Compound & Symmetry & Functional & Remark & Result \\
\hline
Sr2Al6O11 & Pnnm & r2SCAN+rVV10 & - & D_calc 3.82 g cm⁻³; decomposition energy (negative if stable) -7 meV per atom; atomisation energy per atom 6.41 eV per atom \\
SrGaN & P4/nmm & Boltzmann equation in r2SCAN & without scattering by electrons; metallic, and in good metals electrons carry most of the heat; the lattice part leaves out scattering by electrons, so may be too high & PBEsol Wiedemann-Franz electronic thermal conductivity κ_el at 300 K 26.00 W/(m·K); ratio of largest to smallest principal lattice thermal conductivity at 300 K from the phonon Boltzmann equation at the r²SCAN level 1.90; minimum over directions of the lattice thermal conductivity κ_l at 300 K from r2SCAN Boltzmann transport 1.20 W/(m·K); orientationally averaged κ_lat at 300 K from r2SCAN 1.92 W/(m·K) \\